FeVO<sub>4</sub>·H<sub>2</sub>O (P-1, #2)
functional: r2SCAN+U
remark: without LO-TO splitting
highest optical phonon frequency at Γ: 3563 cm⁻¹

U<sub>2</sub>ZrS<sub>5</sub> (Pnma, #62)
functional: r2SCAN
remark: without LO-TO splitting
highest optical phonon frequency at Γ: 341 cm⁻¹

Be<sub>3</sub>(PO<sub>4</sub>)<sub>2</sub>·2H<sub>2</sub>O (C2/c, #15)
functional: r2SCAN
remark: without LO-TO splitting
highest optical phonon frequency at Γ: 3669 cm⁻¹

CaBi<sub>2</sub>O<sub>5</sub> (Pbca, #61)
functional: r2SCAN
remark: without LO-TO splitting
highest optical phonon frequency at Γ: 631 cm⁻¹

CdBeTe2 (Pmc21)
functional: r2SCAN+rVV10
remark: without LO-TO splitting
highest optical phonon frequency at Γ: 465 cm⁻¹

BaSeF<sub>6</sub> (R-3m, #166)
functional: r2SCAN
remark: has imaginary modes; without LO-TO splitting
highest optical phonon frequency at Γ: 566 cm⁻¹

Na<sub>2</sub>CuP (Cmcm, #63)
functional: r2SCAN
remark: without LO-TO splitting
highest optical phonon frequency at Γ: 374 cm⁻¹

Y<sub>2</sub>VO<sub>4</sub>(PO<sub>4</sub>) (I-4m2, #119)
functional: r2SCAN
remark: without LO-TO splitting
highest optical phonon frequency at Γ: 1030 cm⁻¹